First-principles data

Calculations on GB diffusion of Ta in bcc Mo (along the Σ5(210)[001] STGB) with DFT-r2SCAN (remark: this method missed its lab check; may depend on the cell's width) yield an E_segr vs the solute in its ground-state site in bulk Mo (<0 = bound) of -0.12 eV.